{"compound": "RuCl2(CO)3* → RuCl2(CO)2* + CO* on CH3/Ru(0001) (CH3 precoverage = 3.9 nm⁻²)", "system": "1.02 nm² cell", "method": "rev-vdW-DF2", "d_TS(Ru-C), breaking bond [angstrom]": 3.15, "magnitude of the imaginary vibrational wavenumber at the saddle point, slab kept rigid [cm^-1]": 117, "net QTAIM charge on the adsorbate in the transition state [e]": -1.43, "zero-point energy correction to the forward activation energy [eV]": -0.01}
{"compound": "silicon (amorphous, hydrogenated, 10 at.% H, cell formula H12Si108)", "system": "reaction Si-H + HCl → Si-Cl + H2 of one molecule with one Si-H bond, at one 1.49 Å bond picked as typical, with the attacked Si bonded to 2 H and 2 Si, and the leaving H to 1 Si", "method": "PBE0-D3(BJ) on r2SCAN+rVV10 geometries", "remark": "the same calculation in r2SCAN+rVV10 missed its lab check on reaction energies; a learned potential made the glass; some cells of the glass have a lower form", "ΔE_r (free gas + empty glass → reacted glass + free gaseous byproduct, < 0 if favorable) [eV]": -0.25}
{"compound": "H-saturated Si(001)-(2×1) surface", "system": "reaction GeH3SiH3(g) + H* → SiH3* + GeH4(g) (exchange with a surface group; the molecule's Si atom gives one of its own H atoms to the leaving group, and takes the surface's) at a surface Si atom, 2.36 nm² cell", "method": "transition-state theory on HSE06-D3(BJ)//r2SCAN+rVV10", "remark": "not checked against measurements; a lower path may exist", "log10 of the barrier-crossing rate in s⁻¹ per vacant site from the gas phase at 400 °C and 1 Torr": -9.5, "log10 of the barrier-crossing rate in s⁻¹ per vacant site from the gas phase at 600 °C and 1 Torr": -6.6, "log10 of the barrier-crossing rate in s⁻¹ per vacant site from the gas phase at 800 °C and 1 Torr": -4.8, "log10 of the barrier-crossing rate in s⁻¹ per vacant site from the gas phase at 1000 °C and 1 Torr": -3.6, "log10(k/s⁻¹) from the adsorbed state at 400 °C": -2.2, "log10(k/s⁻¹) from the adsorbed state at 600 °C": 1.3}
{"compound": "α-cristobalite SiO2(101) with 4.9 single silanols per nm²", "system": "those unreacted O-H bonds that were held in place (4 per cell) around the step O-H* + SiMe3(NEt2) → O-SiMe2(NEt2)* + CH4, 1.6 nm² cell", "method": "finite-field PBEsol", "remark": "not checked against measurements; the product may have lower forms; each bond is taken as a local mode", "total integrated IR intensity of their stretching bands after the step (out-of-plane polarization) [km/mol]": 19}
{"compound": "wurtzite GaN", "system": "Fe interstitial defect, net spin 5 μB at charge +3 and 4 μB at charge +2", "method": "HSE06 + one-dimensional multiphonon theory", "remark": "other routes probably dominate; the repulsion is overstated; depends on where the coupling is taken; such values missed their lab check badly, and real capture can be far faster", "hole trapping cross-section at 300 K, direct multiphonon mechanism, trap charge +2 before capture [cm²]": 6.4e-23, "hole trapping cross-section at 150 K, direct multiphonon mechanism, trap charge +2 before capture [cm²]": 2e-24, "hole trapping cross-section at 450 K, direct multiphonon mechanism, trap charge +2 before capture [cm²]": 3.3e-22, "hole capture coefficient C_p at 300 K by direct multiphonon capture, initial charge state +2 [cm³/s]": 6.4e-16, "activation energy of the hole capture cross section near 300 K for charge state +2 [eV]": 0.12}
{"compound": "Rh3Li", "space_group": "#44", "method": "r2SCAN + Boltzmann transport", "remark": "this method missed its lab check", "electron-phonon resistivity at 295 K along [100] [uOhm cm]": 7.51, "b-axis phonon-limited resistivity at 295 K [uOhm cm]": 18.5, "ρ_c(295 K), phonon-limited [uOhm cm]": 12.0, "orientationally averaged phonon-limited resistivity at 295 K [uOhm cm]": 11.1}
{"compound": "an extra Ag atom in amorphous La2Si2O7", "system": "charge +1, mean over cells", "method": "DFT (r2SCAN)", "remark": "a learned potential made the glass", "Ag Bader charge, transition-state configuration of migration [e]": 0.62, "net spin moment at the migration saddle point [μB]": 0.0, "Ag nearest-neighbor distance at the top of the migration barrier [angstrom]": 2.17, "elastic strain energy of the glass network at the migration transition state [eV]": 1.14}
{"compound": "vacancy on the Si site near the interface of SiO2 and relaxed Si0.75Ge0.25 (001)", "system": "3.8 Å into the Si0.75Ge0.25 from interface 1, at a site bonded to 1 Ge + 3 Si", "method": "HISS", "remark": "one site in one model; one charge is only metastable; includes a wider rearrangement of the stack; the defect moves or rebonds away from this site; not converged with the cell's size; the same calculation in HSE06 missed its lab check", "thermodynamic charge-state transition energy (0/-1) from the valence band top of Si0.75Ge0.25 [eV]": 1.61}
{"compound": "a-InGaO (In:Ga = 1:5)", "system": "Ga atom (bonded to 4 O at 1.80 to 1.86 Å), defect-free, quenched sample 3", "method": "DFT (r2SCAN)", "remark": "such values missed their lab check; a learned potential made the glass", "NQCC C_Q for Ga-71 [MHz]": 10.0, "asymmetry parameter η of the electric field gradient tensor": 0.55}
{"compound": "Nb", "space_group": "#229", "system": "ruthenium replacing niobium at the 71-degree mixed (1/2)⟨111⟩ dislocation, Burgers vector 1/2⟨111⟩, line along ⟨111⟩, glide plane (110), one defect per 8.5 Å of line", "method": "DFT (PBEsol)", "d_NN(Ru) at the dislocation core [angstrom]": 2.49, "net charge of Ru at the dislocation core from Löwdin population analysis [e]": 0.15, "distance from the dislocation core center to the most stable site [angstrom]": 1.5, "excess Voronoi cell volume at its preferred segregation site in the solute-free core [%]": -4.1}
{"compound": "antipolar orthorhombic (Pbca) ZrO2 co-doped with 3.12 cat.% Ba and 6.25 cat.% Ta", "system": "stress-free, one quasi-random Zr29Ta2BaO64 cell", "method": "r2SCAN+rVV10", "cell volume per cation [Å^3]": 33.92}
{"compound": "polar orthorhombic (Pca21) Hf0.5Zr0.5O2 with Sr on 3.12% of the cation sites and compensating vacancies on 1.56% of the O sites", "system": "(111) film at +2% biaxial strain, one quasi-random Zr16Hf15SrO63 cell, uniform polarization reversal with oxygen crossing the cation planes, through Pbcm", "method": "r2SCAN+rVV10", "anion switching displacement relative to the cations (mean) [angstrom]": 0.745, "path-averaged effective charge of an anion [e]": -2.03}
{"compound": "polar orthorhombic (Pca21) Hf0.75Zr0.25O2 with Sc on 12.5% of the cation sites and compensating vacancies on 3.12% of the O sites", "system": "stress-free, one quasi-random Hf21Zr7Sc4O62 cell, lowest unconstrained path found for polarization reversal in 32 formula units", "method": "DFT (PBEsol)", "remark": "not checked against measurements", "ferroelectric switching energy barrier [meV per formula unit]": 22.0}
{"compound": "bare (001) surface of the monoclinic polymorph of ZrO2", "system": "ordered monolayer of the phosphonic acid C18H39O3P (R-PO(OH)2 → RPO3H* + H*, R = octadecyl, H* on a surface anion)", "method": "optB88-vdW on rev-vdW-DF2 geometries", "remark": "this kind of calculation missed its lab check; at one density or more, includes a rearrangement of the surface; at one density or more, protons moved, so the layer isn't quite the equation's product", "grafting density that minimizes the energy per molecule (candidates 2.48 and 3.73) [molecules/nm²]": 2.48}
{"compound": "Ru diffusion along the Σ11 symmetric tilt grain boundary of fcc Cu with boundary plane (113) and tilt axis [1-10]", "method": "DFT (r2SCAN)", "remark": "this method missed its lab check", "E_seg relative to the most stable bulk Cu site (negative = bound) [eV]": 0.00}
{"compound": "ZnGaInO4", "space_group": "#10", "system": "N–vacancy complex (N_O–Vac_Zn), with its cations ordered, on the O site with 2 Ga + 2 Zn neighbours at a mean 1.99 Å, net spin 1 μB at charge +2 and 2 μB at charge +1, in a metastable form at charge +2", "method": "DD-r2SCAN + one-dimensional multiphonon theory with HSE06 coupling", "remark": "the same atoms are lower as another defect; the carrier changes its orbital on the way; from an extrapolated curve; such values missed their lab check badly, and real capture can be far faster", "hole trapping cross-section at 300 K, direct multiphonon mechanism, trap charge +1 before capture [cm²]": 2.7e-18}
{"compound": "4H-SiC", "space_group": "#186", "system": "B–B complex (B_Si–B_Si), 4H polytype, charge 0, C1 symmetry, local vibrational mode: the highest of 4, mainly a stretch of C-B", "method": "RPBE at r2SCAN's lattice", "remark": "may lie within the host's longitudinal optical band", "ν_harm [cm^-1]": 954}
{"compound": "clean Co(0001) surface", "system": "surface Co atom (bonded to 9 Co, and to I of the adsorbate; level with the adsorbate-free surface's top heavy atom; one of 3 alike) beside reacted HI (split into I (on Co) and H (on Co)), coverage 1.19 per nm²", "method": "PBEsol ΔSCF on r2SCAN+rVV10 geometries", "remark": "its lab check passed, but had no case like this; other products may be lower; about the mean of a spin-split line", "binding energy offset of the cobalt 2p3/2 photoemission peak from the substrate's own peak [eV]": -0.20}
{"compound": "free-standing Hf0.5Zr0.5O2 slab (parent phase: polar orthorhombic Pca21, orientation: (011), cation layers: 8)", "system": "polar axis c, Hf and Zr in alternate planes, with 3 HCl taken up on each face per 37 Å² cell", "method": "r2SCAN+rVV10", "remark": "not checked against measurements; includes the effect of the field from its faces' net charge; the bare film is only metastable; it may have no barrier to the lower form; only metastable", "energy of adsorption on the initially bare film, per HCl (negative when energetically favoured) [eV]": -1.629}
{"compound": "short-circuited TiN(111)/ZrO2(001)/TiN(111) capacitor with N-terminated electrodes and monoclinic P21/c ZrO2", "system": "8 cation planes thick, clamped to the polar phase's lattice, twofold axis a along the polar phase's long axis, rock-salt TiN strained to fit the film, abrupt single-domain model, at the narrower of its two interfaces", "method": "r2SCAN+rVV10", "remark": "not checked against measurements; the film didn't stay uniform, so its phase and any polarization are only the starting ones; an electrode reconstructed; the film reconstructed here", "N_contacts/A for Zr(film)–Ti(electrode) [per nm²]": 21.3, "minimum distance between Zr in the film and Ti in the electrode [angstrom]": 3.05, "average contact length d_avg from zirconium in the film to titanium in the electrode [angstrom]": 3.44}
{"compound": "interstitial H atom near the interface of a GeO2 layer on Ge(110)", "system": "4.8 Å into the amorphous GeO2 from interface 2, bonded to 1 O at charge +1, bonded to 1 O at charge -1", "method": "DFT (r2SCAN)", "remark": "one site in one model; a metastable level in HSE06; the H stays a proton, with its electrons on the stack's own atoms; its depth differs with its charge; the same calculation in HSE06 missed its lab check", "trap energy E_T − E_V for the 0/-1 transition, referenced to the Ge valence band [eV]": 0.21}
{"compound": "wurtzite AlN", "space_group": "#186", "system": "Mn-on-Al substitution, net spin 3 μB at charge +1 and 4 μB at charge 0", "method": "DD-r2SCAN", "generalised configuration coordinate offset ΔQ between the +1 and 0 charge states [amu^½ Å]": 1.00, "maximum atomic displacement between charge states +1 and 0 [angstrom]": 0.13}
{"compound": "amorphous In-Zn oxide (In:Zn = 1:2)", "system": "O atom (bonded to 3 In and 1 Zn; 2.46 Å from the defect) at interstitial H (charge +1; as a hydroxyl; nearest metals Zn at 2.5 Å, In at 2.6 Å, Zn at 2.6 Å, Zn at 2.6 Å and In at 3.0 Å)", "method": "DFT (r2SCAN)", "remark": "not checked against measurements; a learned potential made the glass; includes a lasting rearrangement of the glass; without the cell's charged background, about 0.2 eV higher per unit of positive charge; with the core hole its sign may differ", "initial-state O 1s core-level binding energy shift relative to the O average in the defect-free film [eV]": -0.07, "initial-state ΔBE(O 1s) vs. the same atom without the defect [eV]": -0.16}
{"compound": "AlTa2C", "space_group": "#194", "system": "Ir interstitial defect", "method": "RPBE on r2SCAN geometries", "remark": "not checked against measurements", "dissolution energy of Ir, referenced to bulk Ir [eV]": 0.48}
{"compound": "zinc-blende GaSb", "space_group": "F-43m", "system": "vacancy of Sb, net spin 0 μB at charge +1 and 1 μB at charge 0", "method": "DFT (r2SCAN)", "remark": "one charge is never the lowest (negative U); one vibration describes it poorly; such values missed their lab check", "mean number of phonons emitted (Huang–Rhys factor) on relaxing in charge state +1 from the charge 0 geometry": 33, "ħω_eff, charge state q = +1, along the +1/0 configuration coordinate [meV]": 9, "mean number of phonons emitted (Huang–Rhys factor) on relaxing in charge state 0 from the charge +1 geometry": 35, "ħω_eff, charge state q = 0, along the +1/0 configuration coordinate [meV]": 9}
{"compound": "cubic GaAs", "system": "S–vacancy complex (S_As–Vac_Ga), in its lowest form at each charge", "method": "DFT (r2SCAN)", "P_min (q = -2, E_F at VBM), lowest principal value of the elastic dipole tensor P_ij (P > 0 for expansion) [eV]": -8.3, "intermediate principal value of the elastic dipole tensor (positive = expansive) for charge state -2, Fermi level at the VBM [eV]": -8.3, "highest elastic dipole principal value for the defect with charge -2, Fermi level at the top of the valence band (expansion positive) [eV]": -6.2}
{"compound": "acid dissociation [Cu(C3H4N2)2(H2O)4]²⁺ ⇌ [Cu(C3H4N2)2(OH)(H2O)2]⁺ + H2O + H⁺ in water", "system": "ligand, in any protonation state: pyrazole", "method": "r2SCAN-D4/SMD//B3LYP-D4 with 12 explicit outer waters", "remark": "the same calculation in ωB97M-V/SMD missed its lab check; the method's mean absolute error on like measurements is 2.6 log units", "acid dissociation exponent at 25 °C": 3.2}
{"compound": "bare, unpassivated NiSi(010) (space group No. 62, Pnma setting, b shortest)", "system": "N atom (bonded to 2 H and C, and to Si of the surface) of intact adsorbed tBuNH2, coverage 0.89 per nm²", "method": "r2SCAN+rVV10", "remark": "the thin slab distorts; the surface is metastable, as it has a lower form", "bond distance R(N–H) [angstrom]": 1.03, "bond distance R(N–C) [angstrom]": 1.52, "N–Si bond length to the surface [angstrom]": 1.93, "vertical distance above the highest heavy atom of the adsorbate-free surface [angstrom]": 1.7}
{"compound": "HfSiO4", "space_group": "#141", "system": "F–vacancy complex (F_O–Vac_Hf), charge -1, C1 symmetry, local vibrational mode: the highest of 3 found about its light atoms, mainly a stretch of Si-F, in a phonon gap", "method": "DFT (r2SCAN)", "fraction of the mode's kinetic energy localized on the defect's F atom": 0.52, "fraction of the mode's kinetic energy on a Si atom 1.61 Å from the defect's F atom": 0.35, "angle of the mode eigenvector to the crystallographic c axis at the defect's fluorine atom [degrees]": 56}
{"compound": "first transition state in the aqueous cleavage of the Si-O bond of SiF3-OTi(OH)3 (a cluster model of a silicate of Ti) by HF2⁻", "system": "3 further explicit waters, etchant at 1 mol/L, associative path; at this point: Si-F forms and H transfer", "method": "B3LYP-D4/C-PCM", "distance between the central Si and the leaving O [angstrom]": 1.573, "imaginary frequency magnitude [cm^-1]": 136, "length of the forming Si–F bond [angstrom]": 2.506, "entering group–reaction centre–leaving group angle [degrees]": 81}
{"compound": "the gas-phase insertion RhCl(CO)2 + GeH2 → Rh(GeH2Cl)(CO)2", "method": "ωB97X-D3(BJ)", "remark": "the bond is only partly broken in the product", "rhodium–chlorine distance across the broken bond in the product [angstrom]": 2.43, "Mayer bond order of the broken Rh-Cl bond in the product": 0.44, "Rh–Ge internuclear separation for the product's new bond [angstrom]": 2.36, "Mayer bond order of the new Rh-Ge bond in the product": 0.78, "Ge–Cl internuclear separation for the product's new bond [angstrom]": 2.30, "Mayer bond order of the new Ge-Cl bond in the product": 0.69}
{"compound": "otherwise bare GaP(110)", "system": "reaction Ga(CH3)2* → GaCH3* + CH3(g) (desorption of a radical) at a surface P atom, 1.25 nm² cell", "method": "r2SCAN+rVV10", "r_Ga-C of the bond to be broken, before breaking [angstrom]": 1.96}